Simulation summary

PBEsol + SOC run on Ti2Ta2In (I4/mmm) finished: resistivity rise at 300 K = 0.36 % per K, resistivity at 77 K = 4.9 μΩ cm, resistivity of 8nm wire along best of three axes at 300 K = 27 μΩ cm, current weighted mean free path at 300 K = 3.4 nm, Drude lifetime at 300 K = 8.3 fs, electronic thermal conductivity by Wiedemann Franz at 300 K = 24 W/(m K)
HSE06 + SOC run on scheelite-type barium tungsten oxide (I41/a), conduction electrons finished: Seebeck coefficient at 900 K (doping 1e+18 per cm³) = -820 μV/K, Seebeck coefficient at 900 K (doping 1e+19 per cm³) = -622 μV/K, Seebeck coefficient at 900 K (doping 1e+20 per cm³) = -424 μV/K, Seebeck coefficient at 900 K (doping 1e+21 per cm³) = -227 μV/K